Computed values

At the HISS level, interstitial Zn near the interface of amorphous HfO2 on amorphous InGaZn4O7 (7.1 Å into the amorphous InGaZn4O7 from interface 2, bonded to 4 O + 1 Zn at charge +2) (remark: one site in one model; shallow levels aren't counted) shows a charge state stable throughout the band gap of amorphous InGaZn4O7 of 2 e.